When a Sc atom (in C10H10O3Sc; bonded to 6 C, and to 2 O of the surface) of the adsorbed product of the step O-Sc(C5H5)2* + O3 → O-Sc(C5H5)(C5H5O3)* (earlier: ScCp3 binds at O-H and loses Cp as CpH) on silanol-terminated SiO₂ (α-cristobalite, (101) face) with 4.9 single ≡Si–OH sites per nm² (at a coverage of 0.61/nm²) is calculated with r2SCAN on r2SCAN+rVV10 geometries (remark: the product may have lower forms), the net Bader charge of the scandium atom in the ground state is 1.93 e, the Sc Bader charge (core-hole state, incl. hole charge) is 1.82 e and the number of electrons gained by the adsorbate on core-hole formation from Bader analysis, which overestimates the charge transfer is 0.27.